{"formula": "ZnK4P2", "sg": "No. 20", "case": "+4.5% isotropic strain within the (001) plane", "xc": "TPSS", "remark": "doubtful", "hole mass (harmonic mean over directions) [m_e]": 1.503}